crystal	symmetry	theory	calculated bandgap energy [eV]
NaMn3AlO8	R-3m, No. 166	HSE06	3.66
Rh(NO2)3	R-3, No. 148	HSE06	4.56